Simulation summary

An O atom (neighbours In at 2.16 Å (which has 6 O), In at 2.18 Å (6 O), In at 2.19 Å (6 O); 3.76 Å from the defect) at an O vacancy (charge 0; the missing O was bonded to 2 Ga and 1 Zn; nearest metals Zn at 1.4 Å, Ga at 1.6 Å, Ga at 2.6 Å, Ga at 3.2 Å and Zn at 3.5 Å) in amorphous InGaZnO$_{4}$ quenched at 3 K/ps was studied in r2SCAN ΔSCF (remark: not checked against measurements; a learned potential made the glass), where its oxygen 1s core-level binding energy minus its mean value in the film without defects equals -0.78 eV. An O atom (bonded to H and C, and to Hf of the surface) of intact adsorbed iPrOH on amorphous HfO2 with 6.7 OH per nm² (coverage 0.84 per nm²) was studied in PBEsol ΔSCF on r2SCAN+rVV10 geometries (remark: not checked against measurements; one small patch, and a learned potential made the glass), where its core-level O 1s binding-energy shift (relative to O bonded to H and C in gaseous iPrOH) equals -0.78 eV. Within HSE06 ΔSCF on r2SCAN+rVV10 geometries, an O atom (in a molecule with no bond to the surface; bonded to C; accepting 2 H bonds from O) of intact adsorbed butanal on amorphous SiO2 with 4.1 OH per nm² (coverage 0.69 per nm²) (remark: not checked against measurements; one small patch, and a learned potential made the glass; the surface is metastable, as it has a lower form; at best metastable, as a reacted form is lower) is found to have a core-level O 1s binding-energy shift (relative to O bonded to C in gaseous butanal) of 0.44 eV. Within r2SCAN ΔSCF, an O atom (neighbours In at 2.08 Å (which has 6 O), In at 2.15 Å (4 O), In at 2.15 Å (5 O), In at 2.57 Å (5 O); 3.49 Å from the defect) at an O vacancy (charge 0; the missing O was bonded to 4 In; nearest metals In at 1.9 Å, In at 2.2 Å, In at 2.6 Å, In at 2.7 Å and Zn at 3.2 Å) in non-crystalline In–Ga–Zn oxide with [In]:[Ga]:[Zn] = 2:1:1 (remark: not checked against measurements; a learned potential made the glass) is found to have an oxygen 1s core-level binding energy minus its mean value in the film without defects of -0.04 eV. Within r2SCAN ΔSCF on HSE06 geometries, an O atom (bonded to 2 Si at 1.63 to 1.65 Å with an angle of 141°; 4.1 Å from the defect's centre; 0.8 Å into the amorphous SiO2 from the interface) at a Si dangling bond (backed by three Si, a centre of the Pb family) (charge +1; 1.3 Å into the Si from the interface) in a stack of SiO$_{2}$-on-silicon system with (111) substrate orientation (remark: atoms' shifts narrowly missed their lab check; one small model of the interface; a final state kept from drawing electrons into an empty level) is found to have an oxygen 1s binding energy minus its average over the interior of the amorphous SiO$_{2}$ lacking the defect of -0.72 eV. An O atom (neighbours Zn at 1.94 Å (which has 4 O), Zn at 2.03 Å (4 O), In at 2.10 Å (6 O), Zn at 2.13 Å (4 O)) in non-crystalline In–Ga–Zn oxide with [In]:[Ga]:[Zn] = 2:1:3 (pristine structure from quench run 2) was studied in r2SCAN ΔSCF (remark: not checked against measurements; a learned potential made the glass), where its oxygen 1s core-level binding energy minus its mean value in the film without defects equals 0.03 eV.